First-principles data

Compound	Symmetry	System	Method	Result
TiMoCN	P3m1, No. 156	biaxially strained by -3.6% in the (10-10) plane, cell otherwise fixed	PBEsol	average nearest-neighbor distance 2.089 Å; shortest bond length from N to its first coordination sphere 2.104 Å; longest center-to-vertex distance in the N coordination polyhedron 2.165 Å
Mo<sub>2</sub>PSe<sub>2</sub>	R-3m, No. 166	fixed Mo<sub>2</sub>PTe<sub>2</sub> cell	PBE+D3(BJ)	average nearest-neighbor distance 2.519 Å; average Se-site bond length (3 nearest neighbors) 2.684 Å